First-principles data

Q: What does PBEsol give for Sb4SeS2Te3 (space group No. 8)?
A: The energy of mixing from Sb4Se3Te3 and Sb4S3Te3 in the P-1 structure is 0.179 meV/atom.